Computed values

low quartz (silica), pair made of a hafnium atom occupying a silicon lattice site and a carbon atom occupying a silicon lattice site (Hf_Si–C_Si), charge 0, atom: O with 1 C at 1.36 Å and 1 Hf at 1.96 Å, 1.4 Å from the defect by PBEsol ΔSCF on r2SCAN geometries (remark: such values missed their lab check) → O 1s BE shift vs. pristine crystal -0.40 eV